Calculated properties

When a neutral In vacancy in orthorhombic indium gallium nitride InGaN2 in Pmc21 (32-site supercell) is calculated with DFT (PBE), the net spin magnetic moment per cell is 3 μ_B and the maximum site-projected spin moment is 0.229 μ_B.
When a neutral H vacancy (site 2 of 2) in a sheet of CaH4CdO4 (20-atom cell) is calculated with PBE+D3(BJ), the net spin magnetic moment per cell is 1 μ_B and the maximum site-projected spin moment is 0.594 μ_B.
When a neutral Zr vacancy in anatase-type zirconium dioxide in I41/amd (30-site supercell) is calculated with DFT (PBE), the net spin magnetic moment per cell is 4 μ_B and the maximum site-projected spin moment is 0.572 μ_B.
We ran DFT (PBE) on a Fe substitutional on Zn (site 2 of 4) in monoclinic magnesium zinc oxide MgZnO2 in Cm (25% Fe doping) (remark: doubtful: the moment doesn't fit the electron count, so bands are partly filled on this k-mesh) and found that its net spin magnetic moment per cell is 4.121 μ_B and its maximum site-projected spin moment is 3.541 μ_B.
We ran mBJ on a neutral Ga vacancy (next to 4 As) in orthorhombic Al1 As2 Ga2 Sb1 in Imm2 (30-site supercell) (remark: doubtful: the moment doesn't fit the electron count, so bands are partly filled on this k-mesh) and found that its net spin magnetic moment per cell is 1.125 μ_B and its maximum site-projected spin moment is 0.094 μ_B.
When a vanadium substitutional on Ti in monoclinic O6 Si2 Ti1 in C2 (1-in-4 replacement) is calculated with PBE+U, the net spin magnetic moment per cell is 1.001 μ_B and the maximum site-projected spin moment is 0.968 μ_B.
When Te substituting for I in paraelectric SbSI in Pnma (1 in 8) is calculated with r²SCAN+D3(BJ), the net spin magnetic moment per cell is 0.999 μ_B and the maximum site-projected spin moment is 0.430 μ_B.
When Si substituting for P (site 2 of 3) in In4Ga2P3As3 in P3m1 (1 in 9) is calculated with DFT (PBEsol) (remark: doubtful), the net spin magnetic moment per cell is 0.445 μ_B and the maximum site-projected spin moment is 0.023 μ_B.
When a Se substitutional on Cl in a sheet of aluminium chloride (AlCl3) (16.7% Se-doped, at an in-plane biaxial strain of +1%) is calculated with DFT-LDA, the net spin magnetic moment per cell is 1 μ_B and the maximum site-projected spin moment is 0.372 μ_B.
We ran r2SCAN meta-GGA on a Mn substitutional on Ru (next to 1 Ge, 6 Ru and 6 Si) in rhombohedral Ge1 Ru4 Si3 in R3 (12.5% Mn doping) (remark: doubtful: the moment doesn't fit the electron count, so bands are partly filled on this k-mesh) and found that its net spin magnetic moment per cell is 4.43 μ_B and its maximum site-projected spin moment is 3.546 μ_B.
We ran DFT (PBEsol) on Bi substituting for Ni in MnNiF4 in Cmmm (1 in 4) and found that its net spin magnetic moment per cell is 15 μ_B and its maximum site-projected spin moment is 4.096 μ_B.
When a Hf substitutional on In (site 2 of 3) in rhombohedral indium gallium aluminum antimonide In3GaAlSb5 in R3m (1-in-12 replacement) is calculated with DFT-LDA (remark: doubtful: the moment doesn't fit the electron count, so bands are partly filled on this k-mesh), the net spin magnetic moment per cell is 0.607 μ_B and the maximum site-projected spin moment is 0.227 μ_B.
We ran DFT (PBE) on a neutral Al vacancy (site 5 of 6) in trigonal Al6 As1 P5 in P3m1 (36-site supercell) (remark: doubtful) and found that its net spin magnetic moment per cell is 0.979 μ_B.
We ran DFT (PBE) on a neutral Mg-on-Ge antisite defect in rhombohedral Ge1 Mg2 O6 Si1 in R3 (40-site supercell) and found that its net spin magnetic moment per cell is 2 μ_B and its maximum site-projected spin moment is 0.150 μ_B.
When a Sb substitutional on Te (next to 4 Cd) in trigonal magnesium cadmium telluride MgCd2Te3 in P3m1 (1-in-12 replacement) is calculated with DFT (PBE) (remark: doubtful: the moment doesn't fit the electron count, so bands are partly filled on this k-mesh), the net spin magnetic moment per cell is 0.555 μ_B and the maximum site-projected spin moment is 0.108 μ_B.
When a Mg substitutional on Na (site 2 of 2) in rhombohedral sodium tantalum niobium oxide Na2TaNbO6 in R3 (1-in-6 replacement) is calculated with DFT (PBE) (remark: doubtful), the net spin magnetic moment per cell is 0.250 μ_B and the maximum site-projected spin moment is 0.075 μ_B.
We ran PBE+D3(BJ) on a Sb substitutional on Te in trigonal Se3 Te1 W2 in P3m1 (1-in-4 replacement) (remark: doubtful: the moment doesn't fit the electron count, so bands are partly filled on this k-mesh) and found that its net spin magnetic moment per cell is 0.618 μ_B and its maximum site-projected spin moment is 0.071 μ_B.
We ran DFT (PBE) on a neutral Al-on-Sb antisite defect in orthorhombic Al1 In3 P3 Sb1 in Amm2 (32-site supercell) (remark: doubtful) and found that its net spin magnetic moment per cell is 0.464 μ_B and its maximum site-projected spin moment is 0.035 μ_B.
We ran DFT-LDA on a neutral Sn vacancy in orthorhombic C1 Ge1 Si1 Sn1 in Pmn21 (32-site supercell) and found that its net spin magnetic moment per cell is 0.000 μ_B and its maximum site-projected spin moment is 0.000 μ_B.
We ran DFT (PBEsol) on a S substitutional on F in rutile magnesium fluoride (1-in-16 replacement) and found that its net spin magnetic moment per cell is 1 μ_B and its maximum site-projected spin moment is 0.516 μ_B.
We ran vdW-DF-cx on a neutral Br vacancy in alpha-TiNBr in Pmmn (24-atom cell) (remark: doubtful) and found that its net spin magnetic moment per cell is 0.083 μ_B and its maximum site-projected spin moment is 0.011 μ_B.
When Zn substituting for In (site 2 of 2) in ScInN2 in P-3m1 (1 in 9) is calculated with DFT (PBE) (remark: doubtful), the net spin magnetic moment per cell is 0.496 μ_B and the maximum site-projected spin moment is 0.055 μ_B.
We ran DFT (PBEsol) on a Ta substitutional on W (site 1 of 3) in tetragonal tungsten molybdenum oxide W3MoO12 in P4 (1-in-6 replacement) (remark: doubtful) and found that its net spin magnetic moment per cell is 0.478 μ_B and its maximum site-projected spin moment is 0.043 μ_B.
We ran DFT (PBE) on the neutral La self-interstitial in hexagonal lanthana in P-3m1 (30-site supercell) (remark: doubtful: the moment doesn't fit the electron count, so bands are partly filled on this k-mesh) and found that its net spin magnetic moment per cell is 0.625 μ_B and its maximum site-projected spin moment is 0.189 μ_B.
We ran DFT (PBE) on Te substituting for Br in a sheet of Ge2PBr (12.5% Te) (remark: doubtful) and found that its net spin magnetic moment per cell is 0.329 μ_B and its maximum site-projected spin moment is 0.038 μ_B.
We ran MS2 on a Ga substitutional on Ge in orthorhombic Ge2 N8 Si1 Sn3 in Imm2 (1-in-4 replacement) (remark: doubtful) and found that its net spin magnetic moment per cell is 0.919 μ_B.
We ran DFT (PBE) on a neutral As vacancy (site 2 of 4) in In4AlPAs4 in Cm (30-atom cell) (remark: doubtful) and found that its net spin magnetic moment per cell is 0.089 μ_B and its maximum site-projected spin moment is 0.011 μ_B.
We ran WC on a S substitutional on Br in B1 rubidium bromide (6.25% S doping) and found that its net spin magnetic moment per cell is 1 μ_B and its maximum site-projected spin moment is 0.847 μ_B.
We ran PBE+D3 on a neutral Al vacancy in wurtzite AlN in P63mc (under +2.4% of biaxial strain in the (0001) plane, 48-atom cell) and found that its net spin magnetic moment per cell is 3 μ_B and its maximum site-projected spin moment is 0.702 μ_B.
When the neutral Ti self-interstitial in h-BTO (30-site supercell) is calculated with LDA+U (remark: doubtful), the net spin magnetic moment per cell is 1.983 μ_B and the maximum site-projected spin moment is 1.406 μ_B.
We ran RPBE on a Ga substitutional on Sn (next to 4 S and 2 Se) in orthorhombic S3 Se1 Sn2 in Ima2 (1-in-8 replacement) (remark: doubtful) and found that its net spin magnetic moment per cell is 0.001 μ_B and its maximum site-projected spin moment is 0.000 μ_B.
We ran DFT (PBE) on a Mn substitutional on Ru in orthorhombic Ge1 Ru1 S1 in Pmn21 (25% Mn doping) and found that its net spin magnetic moment per cell is 1 μ_B and its maximum site-projected spin moment is 1.284 μ_B.